DFT results

Calculations on the manganese iron silicide MnFe2Si (space group Fm-3m) (+1.5% biaxial strain in the (001) plane) with LDA yield a computed electronic band gap of 0.00 eV.